Calculated properties

r²SCAN+rVV10 gives a neutral N atom on Si's site in H-terminated Si(001)-(2×1) (2.36 nm² cell) a Hirshfeld charge of the N atom (in the ninth atomic layer) of -0.32 e and a Hirshfeld charge of the N atom (in the top atomic layer, without that site's H) of -0.33 e.